DFT results

| Crystal | Symmetry | System | Method | Remark | CBM effective mass [m_e] |
|---|---|---|---|---|---|
| Bi2Sb2Se3Te3 | R3m | -1% uniaxial strain along [11-20] | PBE+D3(BJ) | doubtful: the gap is so narrow that the bands may be inverted | 0.11 |